* Ti6GaBSb [P-6, hexagonal], at 16 gigapascals: SevenNet-0 (machine-learned potential) volume per atom 14.6 Å³/atom
* Cu2InGaO4 [C2/m, monoclinic]: PBEsol volume per atom 12.3 Å³/atom
* Al3PAs2 [I-4m2, tetragonal]: PBE volume per atom 22.6 Å³/atom
* Ir2Cu3Al3 [P-6m2, hexagonal]: SevenNet-l3i5 (machine-learned potential) volume per atom 14.9 Å³/atom
* perovskite CsCdF3, (001) biaxial strain, ε = -1.6%: LDA volume per atom 16.6 Å³/atom
* W2TiReS8 [P3m1, trigonal], +2% axial strain in the [11-20] direction: PBE+D3(BJ) volume per atom 17.7 Å³/atom
* Ti3Zn [Pmm2, orthorhombic], (001) biaxial strain, ε = +1.5%: PET-OMat-S (machine-learned potential) volume per atom 16.7 Å³/atom
* TaSbV2O10 [Pm]: CHGNet 0.3.0 (machine-learned potential) volume per atom 13.4 Å³/atom
* In3PAs2 [I-4m2, tetragonal]: PBEsol volume per atom 27.3 Å³/atom
* FePtNi [P3m1, trigonal]: EAM (force field) volume per atom 12.1 Å³/atom
* CaMnO3 [Pm-3m], at 5 GPa: PBEsol volume per atom 9.9 Å³/atom
* In4NPSb2 [R3m]: PET-MAD-S 1.6 (machine-learned potential) volume per atom 27.1 Å³/atom